| formula | space group | system | functional | remark | result |
|---|---|---|---|---|---|
| VMoPt4Si6 | Pm, #6 | neutral N interstitial defect, 24-atom cell | HSEsol | - | density of states within about 0.4 eV of the Fermi level 0.123 states/eV per atom; spin polarisation near the Fermi level -5.99 %; net spin moment of the cell 0.749 μB; largest spin moment on one atom 0.661 μB |
| Fe5Al2 | R-3m, #166 | neutral C interstitial defect, 28-atom cell | r²SCAN | - | density of states within about 0.4 eV of the Fermi level 0.506 states/eV per atom; spin polarisation near the Fermi level -28.25 %; net spin moment of the cell 46.86 μB; largest spin moment on one atom 2.736 μB |
| TaNb3W4 | Pmmm, #47 | Mo substitutional on W (next to 8 Nb), 6.25% Mo | vdW-DF-cx | - | density of states within about 0.4 eV of the Fermi level 0.746 states/eV per atom |
| La8GeSe4S3 | R-3m | neutral La vacancy (next to 3 S and 3 Se), 32-atom cell | r2SCAN+D3(BJ) | - | density of states within about 0.4 eV of the Fermi level 0.455 states/eV per atom |
| Hf2NiSi2 | P4/mbm, #127 | neutral vacant Si site, 30-atom cell | r²SCAN | - | density of states within about 0.4 eV of the Fermi level 0.390 states/eV per atom |
| TaNbCN | P6_3mc, #186 | neutral vacant C site, 32-atom cell | GGA-PBEsol | - | density of states within about 0.4 eV of the Fermi level 0.329 states/eV per atom |
| Ta3WTi2C6 | P-1, #2 | neutral vacant C site (next to 3 Ta and 3 Ti), 24-atom cell | GGA-PBEsol | - | density of states within about 0.4 eV of the Fermi level 0.339 states/eV per atom |
| BaPt2In | P6_3/mmc, #194 | Sr substitutional on Ba, 1 in 8 | GGA-PBEsol | doubtful | density of states within about 0.4 eV of the Fermi level 0.401 states/eV per atom |
| Y3CuZnAg | I4/mmm | - | HSE | - | density of states within about 0.4 eV of the Fermi level 0.598 states/eV per atom; highest zone-centre vibration of the computed cell 156.5 cm⁻¹ |
| NbCrN | P4/nmm | Sn substituting for Cr, 1 in 8 | r2SCAN+rVV10 | - | density of states within about 0.4 eV of the Fermi level 0.413 states/eV per atom |
| Ca3RhGa3Ge2 | P-62m, #189 | neutral vacant Ge site, 27-atom cell | GGA-PBEsol | - | density of states within about 0.4 eV of the Fermi level 0.471 states/eV per atom |
| L12 MnNi3 | Pm-3m, #221 | In substitutional on Mn, 1 in 8 | GGA-PBEsol | - | density of states within about 0.4 eV of the Fermi level 1.138 states/eV per atom; spin polarisation near the Fermi level 13.59 %; net spin moment of the cell 32.96 μB; largest spin moment on one atom 3.154 μB |
| HfTi2Ni2Si3 | Pm, #6 | Cu substitutional on Ni (5-fold site), 1 in 8 | HISS | - | density of states within about 0.4 eV of the Fermi level 0.411 states/eV per atom |
| α-Sn | Fd-3m | Nb substituting for Sn, 3.12% Nb | HSE | - | density of states within about 0.4 eV of the Fermi level 0.208 states/eV per atom |
| Ag4TeSe2S3 | C2/m, #12 | - | LAK | - | density of states within about 0.4 eV of the Fermi level 0.525 states/eV per atom |
| ZrTi3Au4 | P4mm, #99 | neutral O interstitial defect, 32-atom cell | GGA-PBEsol | - | density of states within about 0.4 eV of the Fermi level 0.573 states/eV per atom |
| Cr3Si-type V3Pt | - | Al substitutional on Pt, 25% Al | HSE | - | density of states within about 0.4 eV of the Fermi level 0.692 states/eV per atom |
| NiAs-type AlAs | P63/mmc | S substituting for As, 1 in 18 | OFR2 | doubtful | density of states within about 0.4 eV of the Fermi level 0.140 states/eV per atom |
| SrPd4Si | Pmma | neutral Pd vacancy (site 1 of 3), 24-atom cell | OFR2 | - | density of states within about 0.4 eV of the Fermi level 0.353 states/eV per atom |
| La2AsTe | Pmmn, #59 | - | DFT-LDA | - | density of states within about 0.4 eV of the Fermi level 0.481 states/eV per atom |
| ZrTi2N | Cmmm, #65 | Sn substitutional on Ti, 1 in 18 | GAM | - | density of states within about 0.4 eV of the Fermi level 0.632 states/eV per atom |
| HfAu2In | Fm-3m | - | r²SCAN | - | density of states within about 0.4 eV of the Fermi level 0.295 states/eV per atom |
| Zr2NiSi3 | Fmmm, #69 | - | BLYP | - | density of states within about 0.4 eV of the Fermi level 0.292 states/eV per atom |
| Ca2Pd3Al4Ge | P-4m2, #115 | Si substitutional on Al (site 3 of 3), 5% Si | HSE | - | density of states within about 0.4 eV of the Fermi level 0.374 states/eV per atom |
| FeAl3Si2 | Pbcn | - | TASK | - | density of states within about 0.4 eV of the Fermi level 0.233 states/eV per atom |
| TaFeGe | P63mc | Nb substituting for Ta, 1 in 12 | HSE | - | density of states within about 0.4 eV of the Fermi level 0.299 states/eV per atom; spin polarisation near the Fermi level -24.06 %; net spin moment of the cell 22.8 μB; largest spin moment on one atom 2.510 μB |
| A15 Nb3Ir | - | - | AM05 | - | density of states within about 0.4 eV of the Fermi level 0.759 states/eV per atom |
| Fe3Co4Al | P4/mmm, #123 | - | DFT-LDA | - | density of states within about 0.4 eV of the Fermi level 0.875 states/eV per atom; spin polarisation near the Fermi level -53.66 %; largest spin moment on one atom 2.595 μB |
| La6In2C | Fm-3m, #225 | neutral In on the La site, 36-atom cell | BEEF-vdW | - | density of states within about 0.4 eV of the Fermi level 1.080 states/eV per atom |
| Ti7C3N4 | R-3m, #166 | Zr substitutional on Ti (site 2 of 4), 4.76% Zr | DFT-LDA | - | density of states within about 0.4 eV of the Fermi level 0.331 states/eV per atom |
| Nb5Si3 | Fmmm, #69 | Ga substitutional on Si (9-fold site), 1 in 12 | r²SCAN | - | density of states within about 0.4 eV of the Fermi level 0.363 states/eV per atom |
| IrPb | Cmcm | - | BEEF-vdW | - | density of states within about 0.4 eV of the Fermi level 0.693 states/eV per atom |